Crystal, Functional, Result
P63/m Si3N4(10-10) on P21/c Ba2TiO4(001), r²SCAN+rVV10 with HSE06 band edges, VBM of Si₃N₄ relative to Ba₂TiO₄ 1.19 eV; CBM of Si₃N₄ relative to Ba₂TiO₄ 1.21 eV
Co(0001) in contact with bixbyite-type In₂O₃(110), r²SCAN+rVV10 with HSE06 band edges, n-type Schottky barrier -0.260 eV
Cmcm SnSe(010) on P63/mmc Na3P(0001), r²SCAN+rVV10 with HSE06 band edges, VBM of SnSe relative to Na₃P 0.285 eV; CBM of SnSe relative to Na₃P -0.383 eV
tetragonal CaGeN₂(100) on a trigonal BaMg₂P₂(101̄1) substrate, r²SCAN+rVV10 with HSE06 band edges, VBM of CaGeN₂ relative to BaMg₂P₂ -1.38 eV; CBM of CaGeN₂ relative to BaMg₂P₂ 0.873 eV